CsCu₄MgCoF₁₈ (Pmmm) was studied in r²SCAN+U, where its mass density equals 3.89 g/cm3.